GdCo4B4 (P42/nmc) was studied in r²SCAN, where its d ln M/d ln V equals 0.35 and its modulus of hydrostatic compression equals 235 GPa.
Nb2CoIr9 (P4/mmm) was studied in r²SCAN, where its d ln M/d ln V equals 0.83 and its modulus of hydrostatic compression equals 327 GPa.
Ti3TaMn4 (Pmmm) was studied in r²SCAN, where its d ln M/d ln V equals 4.14 and its modulus of hydrostatic compression equals 141 GPa.
Within r²SCAN, HfCo (Immm) is found to have a d ln M/d ln V of 3.76 and a modulus of hydrostatic compression of 149 GPa.
MgV6O15 (Cm) was studied in r²SCAN+U, where its d ln M/d ln V equals 0.00 and its modulus of hydrostatic compression equals 61.9 GPa.
Within r²SCAN, Ca5V3O13 (P63/m) is found to have a d ln M/d ln V of -0.05 and a modulus of hydrostatic compression of 60.0 GPa.
Within r²SCAN+U, Ag2Ni2AsO6 (C2/m) is found to have a d ln M/d ln V of -0.81 and a modulus of hydrostatic compression of 51.3 GPa.
Ca3LaMg4 (P4/mmm) was studied in r²SCAN, where its d ln M/d ln V equals 1.24 and its modulus of hydrostatic compression equals 28.0 GPa.
Within r²SCAN, Ti2PdAuAl2 (P-6m2) is found to have a d ln M/d ln V of 0.61 and a modulus of hydrostatic compression of 142 GPa.
CsTi5Se8 (C2/m) was studied in r²SCAN, where its d ln M/d ln V equals 1.53 and its modulus of hydrostatic compression equals 49.3 GPa.
BaCoAuP (P4/nmm) was studied in r²SCAN, where its d ln M/d ln V equals 1.48 and its modulus of hydrostatic compression equals 73.4 GPa.
V2Fe3Zn2 (Cmmm) was studied in r²SCAN, where its d ln M/d ln V equals 1.76 and its modulus of hydrostatic compression equals 116 GPa.